| Formula | Space group | Functional | Remark | Energy of mixing ΔE_mix (reference states: SrSnF6 and SrGeF6, both in space group P312) [meV atom⁻¹] |
|---|---|---|---|---|
| Sr3SnGe2F18 | #155 | BLYP+D3(BJ) | doubtful: it includes the strain energy of another functional's geometry | -4.073 |